Nb5TaN6 (space group P-62m), +1.6% biaxial strain in the (0001) plane, other dimensions held / r2SCAN / density of states N(E) averaged over approximately EF ± 0.4 eV: 0.191 states/eV per atom